[r²SCAN+rVV10] Hf2CrSi2 [P4/mbm, #127], Ti_Cr, substitution level 1/6 (remark: doubtful: it includes the strain energy of another functional's geometry): ΔE_sub = -0.96 eV
[r²SCAN+D3(BJ)-ATM] BaBi2O6 [P-31m, #162], S_O, substitution level 1/18: ΔE_sub = 1.73 eV